Within LAK on r²SCAN geometries, an In atom (bonded to 5 O; 2.71 Å from the defect) at interstitial H (charge -1; as H on metal; nearest metals Ga at 1.6 Å, Zn at 2.1 Å, In at 2.7 Å, Zn at 3.2 Å and Ga at 3.3 Å) in a-InGaZnO (In:Ga:Zn = 1:3:6) (remark: such values missed their lab check, which had only other elements; a learned potential made the glass; usually not the lowest form at this charge; includes a lasting rearrangement of the glass) is found to have a quadrupole coupling C_Q of ¹¹⁵In of -243 MHz.

The reaction O-H* + SnMe4 → O-SnMe3* + CH4 (first ligand exchange) on amorphous InGaZnO4 with a surface OH density of 6.9 nm⁻² (simulation cell of area 1.16 nm²) was studied in HSE06-D3(BJ)//r²SCAN+rVV10 (remark: one patch of a glass that a learned potential made), where its calculated gap of the thin slab with its surface states (before the step) equals 3.00 eV, its highest occupied level of the slab (before the step, relative to vacuum) equals -6.69 eV, its lowest unoccupied level of the slab (before the step, relative to vacuum) equals -3.68 eV, its calculated gap of the thin slab with its surface states (at the transition state) equals 2.99 eV, its calculated gap of the thin slab with its surface states (after the step, with any gaseous product gone) equals 3.00 eV and its highest occupied level of the slab (after the step, with any gaseous product gone, relative to vacuum) equals -6.31 eV.

Substitutional Co on the In site in c-indium(III) oxide (charge +1, spin 1/2, on the In site with 6 O at a mean 2.18 Å, about S6 symmetry, nucleus: Co with 6 O at 1.94 Å, part of the defect and with the most spin) was studied in DD-PBE0 on HSE06 geometries (remark: not checked against measurements), where its quadrupole coupling eQVzz/h of ⁵⁹Co equals 125 MHz.

Within rev-vdW-DF2, an ordered monolayer of the aminosilane C22H49NSi (O-H* + R-SiMe2(NMe2) → O-SiMe2R* + HNMe2, R = octadecyl) on α-quartz SiO2(0001) surface with a geminal silanol density of 9.7 nm⁻² (3.25 molecules/nm², 2 per cell) (remark: this kind of calculation missed its lab check) is found to have a monolayer thickness (from the uncoated surface's top atom to the molecules', not counting H) of 16.2 Å.

An O atom (bonded to 3 In and 1 Zn; 2.53 Å from the defect) at interstitial H (charge -1; as H on metal; nearest metals In at 1.8 Å, Zn at 1.9 Å, In at 2.5 Å, In at 2.8 Å and Zn at 2.8 Å) in amorphous InZnO_x (In/Zn = 1/1) was studied in r²SCAN (remark: not checked against measurements; a learned potential made the glass; usually not the lowest form at this charge; without the cell's charged background, about 0.2 eV higher per unit of positive charge; with the core hole its sign may differ), where its initial-state O 1s binding-energy shift (relative to its element's mean in the defect-free film) equals 0.46 eV and its initial-state O 1s binding-energy shift (relative to the same atom without the defect) equals -0.03 eV.

Within GGA-PBEsol, Gd- and Nb-codoped o-HfO2 (Pca2₁), Gd at 3.12% and Nb at 3.12% of the cation sublattice (unstressed, one Hf30GdNbO64 SQS, +P to −P along the lowest unconstrained path located, 32 f.u. switched) (remark: not checked against measurements) is found to have a switching barrier of 57.1 meV per formula unit.

Substitutional As on the N site in wurtzite indium(III) nitride (space group P6_3mc) was studied in r²SCAN, where its unpaired electrons (charge +1) equals 1, its unpaired electrons (charge 0) equals 0.0 and its local moment on the As atom (charge +1, in its PAW sphere) equals 0.15 μB.

Si-terminated hexagonal MoSi2(10-11) with adsorbed SiF2I2 was studied in rev-vdW-DF2 (remark: this method missed its lab check), where its adsorption energy (negative if bound) equals -0.55 eV and its formation energy (against HF(g), SiH4(g), HI(g) and H2(g)) equals -4.31 eV.

5L-WSe2 in the AbA/CaC/AbA/CaC/AbA configuration (site order: bottom to top, uppercase = anion) was studied in r²SCAN+rVV10, where its spacing between the facing atomic planes of layers 1 and 2 (from the bottom) equals 3.279 Å, its spacing between the facing atomic planes of layers 2 and 3 (from the bottom) equals 3.270 Å, its spacing between the facing atomic planes of layers 3 and 4 (from the bottom) equals 3.270 Å and its spacing between the facing atomic planes of layers 4 and 5 (from the bottom) equals 3.279 Å.

An O atom (bonded to 1 In, 1 Ga and 1 Zn at 1.85 to 2.08 Å) in a-InGaZnO (In:Ga:Zn = 4:2:3) (pristine structure from quench run 2) was studied in LAK on r²SCAN geometries (remark: such values missed their lab check; a learned potential made the glass), where its quadrupole coupling C_Q of ¹⁷O equals 3.88 MHz.

gaseous AlBr2I (name: dibromoiodoaluminium) was studied in ωB97M-V without VV10//ωB97X-D3(BJ) (remark: not checked against measurements), where its mean static electronic polarizability equals 15.0 Å³.

Within r²SCAN+rVV10, amorphous Si3N4 with NH2 and NH (rearranged, 6.9 HF adsorbed per nm²) (cell area 1.16 nm²) (remark: a rebuilt layer, which a real surface needn't reach; from a provisional projection; one patch of a glass that a learned potential made) is found to have a mean F-Si ICOHP (added F bonded to 1 Si) of -8.41 eV and a mean F-Si bond order ICOBI (added F bonded to 1 Si) of 0.61.

gaseous NCO (name: the neutral radical of the isocyanato ligand) was studied in CCSD(T)//ωB97X-D3(BJ) (remark: not checked against measurements), where its vertical ionization energy equals 12.04 eV, its vertical electron affinity equals 3.45 eV and its anion vertical detachment energy equals 3.73 eV.

Within detailed balance with unit sticking on r²SCAN+rVV10//rev-vdW-DF2, the adsorbed TaBr4 species on the N-terminated (10-11) facet of ε-phase TaN (remark: the same calculation in rev-vdW-DF2 missed its lab check on binding energies; some starts fell apart, so it may be short-lived) is found to have a log10 of the desorption rate constant in s⁻¹ (200 °C) of -41.5, a log10 of the desorption rate constant in s⁻¹ (300 °C) of -31.1 and a log10 of the desorption rate constant in s⁻¹ (400 °C) of -23.8.

Within ωB97M-V//ωB97X-D3(BJ), the gas-phase dissociation SiF3(OEt)⁻ → SiF3 + OEt⁻ (remark: not checked against measurements; the ion is at best metastable; a dipole-bound anion wouldn't show in this basis) is found to have a dissociation energy at 0 K of 3.06 eV.

Within r²SCAN, an In atom (bonded to 5 O; 2.61 Å from the defect) at interstitial H (charge -1; as a hydroxyl; nearest metals Zn at 2.3 Å, In at 2.6 Å, In at 2.8 Å, Zn at 2.9 Å and In at 2.9 Å) in a-InGaZnO (In:Ga:Zn = 5:1:6) (remark: not checked against measurements; a learned potential made the glass; it may ionize in a larger cell; metals trap two of the electrons, and in HSE06 such forms are almost never as stable as charge +1; without the cell's charged background, about 0.2 eV higher per unit of positive charge; with the core hole its sign may differ) is found to have an initial-state In 1s binding-energy shift (relative to its element's mean in the defect-free film) of 0.51 eV and an initial-state In 1s binding-energy shift (relative to the same atom without the defect) of 0.22 eV.

CH3C(N)NCH(CH2)CH2(a) → CH3C(N)NCH(CH)CH2(a) + H(a) on CoAl(110)-Al/Co was studied in rev-vdW-DF2, where its C-H distance in the transition state (breaking bond) equals 1.72 Å, its magnitude of the transition state's imaginary frequency (rigid slab) equals 707 cm-1, its net Bader charge on the adsorbate in the transition state equals -2.60 e and its zero-point correction to the forward barrier equals -0.13 eV.

Within r²SCAN, wurtzite AlN with Y on 16.7% of the cation sites ((0001) film at -2% biaxial strain, one quasi-random Al40Y8N48 cell) (remark: not checked against measurements) is found to have a longitudinal sound speed along c at open circuit of 9.55 km/s.

the gas-phase dissociation SnCl3(OSiMe3)⁺ → SnCl3 + OSiMe3⁺ (rearranged) was studied in ωB97M-V//ωB97X-D3(BJ) (remark: not checked against measurements), where its dissociation energy at 0 K equals 0.50 eV.

a free-standing HfO2 slab (parent phase: non-polar orthorhombic Pbcn, orientation: (101), cation layers: 8) (indexing cell: 4.9 × 5.7 × 5.2 Å, adsorbates: none) was studied in HSE06 on r²SCAN+rVV10 geometries (remark: this method missed its lab check; the k-mesh can miss a band edge), where its ionisation energy (from the bulk band edge, mean of both faces) equals 7.92 eV.

An O atom (bonded to 2 In and 2 Zn; 3.96 Å from the defect) at an O vacancy (charge 0; the missing O was bonded to 1 In, 2 Ga and 1 Zn; nearest metals Ga at 1.6 Å, In at 1.7 Å, Ga at 2.5 Å, Zn at 2.6 Å and In at 3.8 Å) in amorphous In-Ga-Zn oxide (In:Ga:Zn = 1:2:1) was studied in r²SCAN (remark: not checked against measurements; a learned potential made the glass; with the core hole its sign may differ), where its initial-state O 1s binding-energy shift (relative to its element's mean in the defect-free film) equals -0.27 eV and its initial-state O 1s binding-energy shift (relative to the same atom without the defect) equals -0.16 eV.

the reaction Al(N(CH3)2)(Cp)* → Al(N(CH3)2)* + (Cp)* on Al-terminated γ-TiAl(110) was studied in harmonic transition-state theory on r²SCAN+rVV10//rev-vdW-DF2 (remark: the same calculation in rev-vdW-DF2 missed its lab check on barriers; the slab's lower magnetic state isn't used), where its log10 of the forward rate constant in s⁻¹ (200 °C) equals 4.0, its log10 of the forward rate constant in s⁻¹ (300 °C) equals 5.7, its log10 of the forward rate constant in s⁻¹ (400 °C) equals 6.9 and its log10 of the backward rate constant in s⁻¹ (300 °C, per site at unit coverages) equals 12.0.

Within LDA on r²SCAN+rVV10 geometries, paired Al_Hf and V_O at the 180° DW on (010) in o-Hf0.5Zr0.5O2 (Pca2_1) (cation layers stacked alternately along c, same tetragonal pattern and aligned polar layers across the wall, defect (q = +1) on nonpolar parent sites (0, 0, 0) and (0.25, -0.25, -0.25), O site of coordination number 3, one defect for every 53 Å² of wall) (remark: not checked against measurements; the wall slides freely from some places; the wall is held partway through a step, so it depends on the defects' spacing; uncorrected for its images' field, which can attract the wall) is found to have a binding energy to the wall (positive if they attract) of 0.265 eV.

antipolar orthorhombic (Pbca) HfO2 with Al on 12.5% of the cation sites and compensating vacancies on 3.12% of the O sites, with the dopants filling adjacent cation planes in turn, normal to the polar phase's b axis (fully relaxed Hf28Al4O62 supercell) was studied in HSE06 on r²SCAN+rVV10 geometries (remark: not checked against measurements), where its calculated band gap (counting any defect levels) equals 5.61 eV.

Within RPBE//rev-vdW-DF2, Ti(NH3)Cl2(a) → Ti(NH2)Cl2(a) + H(a) on TiN(100)-N/Ti (remark: this method puts whole depositions too far uphill) is found to have a reaction energy (each species adsorbed separately) of -0.16 eV.

electron ionization of gaseous CCl with loss of a neutral chlorine atom to leave C⁺ + 2e⁻ was studied in r²SCAN-D4//ωB97X-D3(BJ) (remark: not checked against measurements), where its thermochemical threshold energy at 0 K equals 15.97 eV.

Within r²SCAN+rVV10, wurtzite Al0.75Sc0.25N doped with 2.08% Lu on the cation sites (σ = 0, single SQS configuration, Al35Sc12LuN48) is found to have an effective coordination number of N of 3.8 and a mean bond length of N of 1.934 Å.

Within RPBE//rev-vdW-DF2, CCC* dissociation into C2* and C* on the Al/Ir-terminated IrAl(110) surface (remark: not checked against measurements) is found to have a reaction energy (each species adsorbed separately) of 0.13 eV.

wurtzite ZnS doped with 25% Cd on the cation sites (single-domain, fully relaxed Zn36Cd12S48 supercell, one special quasi-random structure) was studied in GGA-PBEsol (remark: not checked against measurements), where its elastic constant C11 equals 113 GPa, its elastic constant C12 equals 57 GPa, its elastic constant C13 equals 47 GPa, its elastic constant C33 equals 132 GPa and its elastic constant C44 equals 24 GPa.

Within rev-vdW-DF2, atomic N on Ru(0001)-(1×1)-H (H in fcc hollows) (θ = 0.99 nm⁻²) (remark: not checked against measurements; at best metastable, as a reacted form is lower in r2SCAN+rVV10; a bond of the surface opens) is found to have an adsorption energy (negative if bound) of -4.45 eV and an adsorption energy (against half a free N2 molecule) of 0.71 eV.

electron-impact ion-pair formation from gas-phase HfClBr3 giving HfClBr2⁺ and Br⁻ was studied in CCSD(T)//ωB97X-D3(BJ) (remark: not checked against measurements), where its thermochemical threshold energy at 0 K equals 8.90 eV.

Within rev-vdW-DF2, Si in place of one W atom 3.1 Å below the W(100) surface is found to have a height of Si above the clean surface's top atoms of -3.13 Å, a displacement of Si from the lattice site of 0.06 Å, a distance from Si to the nearest W of 2.68 Å, a Bader charge of Si of -0.24 e and a largest displacement of a host atom of 0.10 Å.